Simulation summary

Al₂GaN₃ (space group Cmc2₁), (001) biaxial strain, ε = -2.4% by MACE-MPA-0 (machine-learned potential) => volume per atom 10.6 Å³ per atom
NiPdPtFe (space group Pmmm), (001) biaxial strain, ε = -1.2% by DFT (PBE) => volume per atom 13.5 Å³ per atom